{"compound": "Si3N4/Al0.25Ga0.75N (polar faces)", "system": "N vacancy (charge +1; 3.3 Å into the Al0.25Ga0.75N from the interface at the N face (000-1) of Al0.25Ga0.75N; nearest its centre are Ga at 1.8 Å, Ga at 1.9 Å and Ga at 2.1 Å) in a stack", "method": "PBEsol on HSE06 geometries", "remark": "atoms' shifts narrowly missed their lab check; one small model of the interface", "change in N 1s binding energy on introducing the defect (initial-state model, 2-atom average for the lower-valued of 2 kinds of site 3.1 Å from the defect centre) [eV]": 0.45, "defect-induced N 1s XPS binding energy shift in the initial-state approximation for the one atom of the higher-valued of 2 types located 3.1 Å from the center of the defect [eV]": 0.51, "change in N 1s binding energy on introducing the defect (initial-state model, 2-atom average for the lower-valued of 2 kinds of site 3.2 Å from the defect centre) [eV]": 0.37, "initial-state ΔBE(N 1s) due to the defect (avg. of 2 atoms, higher ΔBE of 2 site types 3.2 Å from defect center) [eV]": 0.43, "mean initial-state N 1s core-electron binding energy shift (ΔCEBE) induced by the defect on 3 atoms lying 3.3 Å from its centre [eV]": 0.49, "defect-induced initial-state Ga 2p CLS of a single atom at 3.3 Å from the centre of the defect [eV]": 0.29}